DFT results

Task: estimate the r2SCAN+U+rVV10 result for NiAg5Br8 [Immm, No. 71].
Answer: magnetic moment 0.0 μB per atom

Task: estimate the r2SCAN+U result for VPu3Rb2O12 [C2/m, No. 12].
Answer: magnetic moment 0.4 μB per atom

Task: estimate the r²SCAN result for Ni3Co3Ta2 [Pmmm, No. 47].
Answer: magnetic moment 0.1 μB per atom

Q: What does r2SCAN+U give for FeSrF5 [P21/c, No. 14]?
A: The magnetic moment is 0.0 μB per atom.